DFT results

Nb grain-boundary diffusion in fcc Ir along the Σ5 (210)[001] symmetric tilt boundary by DFT-r2SCAN (remark: this method missed its lab check; may depend on the cell's width) => migration energy of the Nb–vacancy pair on Ir sites along [12̄0] 2.03 eV